Calculated properties

r2SCAN+rVV10 run on previously adsorbate-free (10-10) face of AlN loaded with 1.1 HCl per square nanometer, A = 0.93 nm² per surface cell (remark: from a provisional projection) finished: ICOHP(Cl-Al), mean for added Cl bonded to 1 Al = -7.20 eV, average Cl–Al ICOBI of added Cl atoms coordinated to 1 Al = 0.83